DFT results

Ba2YSnO6 (Fm-3m)
functional: HSE
formation energy: -2.48 eV per atom

HfNb2WC4 (Cm)
functional: vdW-DF2
formation energy: -0.51 eV per atom